Simulation summary

r²SCAN+U gives MoO6W in P21/c an energy of formation of -2.05 eV per atom.
DFT-r2SCAN predicts that N21NaSb6Sc24 in P-31m has an energy of formation of -1.86 eV per atom.
r²SCAN+rVV10 predicts that Gd2GeO5 in P21/c has an energy of formation of -3.15 eV per atom.
DFT-r2SCAN predicts that Pd7Si2Sn in I4/mmm has an energy of formation of -0.62 eV per atom.
DFT-r2SCAN gives Hf3N8Zr5 in R-3m an energy of formation of -1.92 eV per atom.
DFT-r2SCAN predicts that MnSbTa in I4/mmm has an energy of formation of -0.17 eV per atom.
DFT-r2SCAN gives MoNi2Ta3 in Fmm2 an energy of formation of -0.18 eV per atom.
r²SCAN+rVV10 predicts that GeLi2SSe2 in Cmc21 has an energy of formation of -0.92 eV per atom.
r²SCAN+rVV10 predicts that MnW17S36 in Amm2 has an energy of formation of -0.88 eV per atom.
DFT-r2SCAN predicts that Ge8Hf5Sc3Se24Y in Cm has an energy of formation of -1.11 eV per atom.
In the lab, Ni2P (P-62m) shows a formation enthalpy of -44 kcal/mol (298 K). DFT-r2SCAN gives hexagonal Ni2P an energy of formation of -0.48 eV per atom.
r²SCAN+rVV10 predicts that SrAgSF in P4/nmm has an energy of formation of -2.30 eV per atom.
DFT-HSE06 predicts that GeMoO6Zn in Pbcn has an energy of formation of -1.73 eV per atom.
DFT-r2SCAN predicts that MoNiP2 in P63/mmc has an energy of formation of -0.63 eV per atom.
DFT-r2SCAN predicts that Hf3N4Na in P63/mmc has an energy of formation of -1.66 eV per atom.
DFT-r2SCAN gives Rb4Mo14N21 in P-6 an energy of formation of -0.51 eV per atom.